* ScZrCo10 [Pmmm]: r2SCAN + SOC orbital moment per Sc atom (M ∥ a) -0.037 Bohr magnetons, orbital moment per Zr atom (M ∥ a) -0.033 Bohr magnetons, orbital moment μL of Sc for spins parallel to the c axis -0.019 Bohr magnetons, orbital moment μL of Zr for spins parallel to the c axis -0.028 Bohr magnetons
* Se4Tl3V [I-43m], negative charge carriers (e⁻): HSE06 + SOC max. power factor/τ (T = 300 K) 32 ×10¹⁰ W/(m K² s), max. power factor/τ (T = 600 K) 48 ×10¹⁰ W/(m K² s), max. power factor/τ (T = 900 K) 55 ×10¹⁰ W/(m K² s)
* AlGaSb2 [P-4m2], antimony-on-aluminum antisite defect (SbAl), growth conditions giving the lowest defect formation energy: r2SCAN+rVV10 with HSE06 band edges (remark: further charges may be stable) formation energy with the Fermi level at midgap 1.40 eV
* Cl4Cs2I2Pd [I4/mmm]: r2SCAN+rVV10 shifted to the HSE06 gap 589 nm refractive index 2.46
* LiIr [P-6m2], 193Ir Mössbauer spectrum: DFT (r2SCAN) QS(Ir) 3.62 mm/s, EFG Vzz (Ir) 23.5 ×10²¹ V/m², (Vxx − Vyy)/Vzz at the Ir site 0.00
* Ir(001) coating on rhombohedral trifluoride-type AlF3(10−10): r2SCAN+rVV10 (remark: this method failed a lab check: a work of adhesion's change between two substrates) reversible work per unit area to separate the interface into two free surfaces 0.64 J m⁻², work of adhesion (lesser of the work of separation and twice the metal surface energy) 0.64 J m⁻², θc 145 degrees
* F6InMoZn [P312]: r2SCAN+U one-dimensional rms displacement of Zn atoms at 0 K 0.049 Å, one-dimensional rms displacement of In atoms at 0 K 0.056 Å, one-dimensional rms displacement of Mo atoms at 0 K 0.042 Å, one-dimensional rms displacement of F atoms at 0 K 0.071 Å
* CoPd8 [I4/mmm]: r2SCAN + SOC magnetic anisotropy energy density 0.25 MJ/m³, magnetic anisotropy energy (MAE) 0.21 meV per magnetic atom, magnetocrystalline anisotropy field μ₀H_A 1.5 T, magnetic hardness parameter κ 1.32, upper limit of the energy product 37 kJ/m³
* W3Co deposited on a-SiO2: DFT (r2SCAN) (remark: a learned potential made the glass) unrelaxed work of separation 1.533 J m⁻²
* TmOI(001) deposited on PbSe(100): r2SCAN+rVV10 with HSE06 band edges (remark: 4f levels left out; this method missed its lab check) band offset CBM(TmOI) − CBM(PbSe) 1.56 eV
* LiCaNpN3 [P21/m]: r2SCAN shifted to the HSE06 gap photon energy at which the direct absorption coefficient reaches 10 μm⁻¹ 3.10 eV
* CaTi4(PO4)6 (calcium titanium phosphate) [R-3], at T = 300 K: DFT (r2SCAN) a-axis lattice thermal conductivity 1.9 W/(m·K), b-axis lattice thermal conductivity 1.9 W/(m·K), phonon thermal conductivity parallel to c 1.7 W/(m·K)
* CrLa6O12 [R-3], p-type conduction: HSE06 + SOC (remark: The holes are so heavy that they may hop rather than move in bands, which the calculation assumes) absolute Seebeck coefficient S(T = 300 K) at doping level N = 1e+18 cm⁻³ 770 μV/K, absolute Seebeck coefficient S(T = 300 K) at doping level N = 1e+19 cm⁻³ 572 μV/K, absolute Seebeck coefficient S(T = 300 K) at doping level N = 1e+20 cm⁻³ 374 μV/K, absolute Seebeck coefficient S(T = 300 K) at doping level N = 1e+21 cm⁻³ 178 μV/K
* BBaF10P [P-62m], negative charge carriers (e⁻): r2SCAN + SOC absolute Seebeck coefficient S(T = 900 K) at doping level N = 1e+21 cm⁻³ -33 μV/K
* CdTe5Zn4 [P3m1]: r2SCAN + SOC undoped electrical conductivity over relaxation time along the a axis at 600 K 2.5e-05 ×10¹⁸ per Ω m s, c-axis electrical conductivity per relaxation time σ/τ of the undoped material at 600 K 1.5e-05 ×10¹⁸ per Ω m s, c-axis electrical conductivity per relaxation time σ/τ of the undoped material at 900 K 0.00089 ×10¹⁸ per Ω m s
* amorphous Ta2O5, interstitial Ni, mean over sites: DFT (r2SCAN) (remark: the same calculation in HSE06 failed its lab check; a learned potential made the glass) (+4/+3) transition level above the valence band 0.16 eV, (+4/+2) transition level above the valence band 0.34 eV
* SiGe(110) deposited on AlP(110): hybrid DFT (HSE06) (remark: not checked against measurements) band offset CBM(SiGe) − CBM(AlP) 0.26 eV
* Hg5SeTe4 [R3m], negative charge carriers (e⁻): r2SCAN + SOC (remark: The undoped crystal's own electrons and holes change the coefficient by 10 μV/K or more up to 10¹⁹ per cm³ at 300 K, up to 10¹⁹ at 600 K and up to 10²⁰ at 900 K, and the second set's often at heavier doping and lower temperature too. Those values hang on the overlap, and on giving electrons and holes the same relaxation time. r2SCAN can close a real gap. HSE06 gives these bands no gap) (PF/τ)_max (600 K, abs(S) ≥ 100 μV/K) 4.5 ×10¹⁰ W/(m K² s)
* F12Hg3KRb2 [P-1]: DFT (r2SCAN) abs(m_spin) on Hg (SOC) 0.32 Bohr magnetons, abs(m_spin) on F (SOC) 0.16 Bohr magnetons, net μ_spin (SOC) 0.97 μB per formula unit
* BaCuSTe2Y [Cmcm]: r2SCAN + SOC (remark: The undoped crystal's own electrons and holes change the coefficient by 10 μV/K or more up to 10¹⁹ per cm³ at 900 K, and the second set's often at heavier doping and lower temperature too. Those values hang on the gap, and on giving electrons and holes the same relaxation time. r2SCAN usually makes a gap too narrow. HSE06 gives these bands a gap of 1.06 eV) c-axis electrical conductivity per relaxation time σ/τ of the undoped material at room temperature 1e-06 ×10¹⁸ per Ω m s
* Fm-3m HfC(100) on I4mm Pb2ZrTiO6(100) [perovskite (110)]: r2SCAN+rVV10 with HSE06 band edges (remark: this method failed a lab check: a barrier's change between two metals on one substrate) Ec − EF at the interface 0.52 eV, EF − Ev at the interface 2.59 eV
* KHgBe2F8 [C2/m]: r2SCAN shifted to the HSE06 gap linear absorption coefficient (direct transitions, 589 nm) 5.1 per μm
* K3P6N11 [P4132], interstitial Cu, in equilibrium with the phases into which the crystal would decompose: r2SCAN with HSE06 band edges defect formation energy at the valence band maximum (q = -1) 6.88 eV
* Hf2MoCo [Fm-3m]: DFT (r2SCAN) (remark: The state that began with all its spins parallel has lost its moments, and lies 31 meV per spin above this order in r2SCAN, which is far less than parallel spins do in the model. So its spins don't follow the model, and none of these values can be relied on) mean spins by Hirshfeld partitioning (Co) 1.06 μB
* FeTaTe3 [P2_1/m]: DFT (r2SCAN) ΘCW -949 K
* AgBS2 [R3c], at 300 K: DFT (r2SCAN) percent of heat-carrying phonon scattering due to four-phonon processes 21, percent of lattice heat conduction due to interband phonon tunneling 37
* R-niobium pentoxide: DFT (r2SCAN) one-dimensional rms displacement of Nb atoms at 0 K 0.032 Å, one-dimensional rms displacement of O atoms at 0 K 0.060 Å
* Ba3S8Ta2 [P2/m]: HSE06 + SOC electrical conductivity per relaxation time σ/τ of the undoped material at 600 K 6.9e-06 ×10¹⁸ per Ω m s
* B2Ir2Nd [Fddd], iridium-193 Mössbauer spectra: DFT (r2SCAN) QS(Ir) 3.48 mm/s, EFG Vzz (Ir) 21.8 ×10²¹ V/m², (Vxx − Vyy)/Vzz at the Ir site 0.47
* TlCr(SO4)2 [C2/m]: r2SCAN + SOC local orbital moment on Cr with [−0.46 0.19 1] as the spin quantisation axis -0.027 Bohr magnetons, local orbital moment on Cr with [1 −0.53 0.57] as the spin quantisation axis -0.026 Bohr magnetons
* IrLuSi [Pnma]: DFT (r2SCAN) EFG Vzz (Ir) -15.6 ×10²¹ V/m², (Vxx − Vyy)/Vzz at the Ir site 0.80
* MnSe3Ti [C2/m]: r2SCAN + SOC magnetic anisotropy energy density 0.14 MJ/m³, magnetic anisotropy energy (MAE) 0.094 meV per magnetic atom